Calculated properties

According to DFT-PBE, hexagonal MnCuP [P-62m, hexagonal] has a volume of 12.8 Å³ per atom.
According to r²SCAN+D4, orthorhombic antimony selenide iodide (SbSeI) [Pnma, orthorhombic] has a density of 5.25 g/cm³. As measured, it has a density of 5.8 g/cm³ (single crystal).
At the DFT-r2SCAN level, orthorhombic EuNiCu [Imma, orthorhombic] shows a formation energy of -0.12 eV per atom.
At the r²SCAN+U level, monoclinic Ca2CrTaO6 [P2_1/c, monoclinic] shows a net magnetic moment of 0.00 μB per atom.
At the DFT-PBE level, hexagonal Zr6CoSb2 [P-62m, hexagonal] shows a formation energy of -0.58 eV per atom.
According to r²SCAN+U, monoclinic Rb3Mn2Sb2F13 [C2/m, monoclinic] has a volume of 16.5 Å³ per atom.
At the DFT-r2SCAN level, LuPtSn [F-43m] shows a net magnetic moment of 0.00 μB per atom.
According to DFT-r2SCAN, Gd3PdAg2Al3 [P-62m] has a net magnetic moment of 2.61 μB per atom.
At the r²SCAN+D4 level, triclinic SiCH6Br2 [P-1, triclinic] shows a volume of 15.2 Å³ per atom.
At the DFT-PBE level, B32 LiCd shows a net magnetic moment of 0.00 μB per atom.
According to DFT-r2SCAN, hexagonal BaRh3In2 [P6/mmm, hexagonal] has a density of 8.90 g/cm³, an energy above competing phases of -20 meV/atom, a cohesive energy of 4.29 eV/atom and a states at Fermi level of 0.52 per eV per atom.
According to DFT-PBE, tetragonal La2Au2Pb [P4/mbm, tetragonal] has a volume of 27.7 Å³ per atom.